Computed values

We ran r2SCAN on a (110)-oriented TaSi surface in Immm, #71 and found that its γ$_{surf}$ is 2.03 J/m².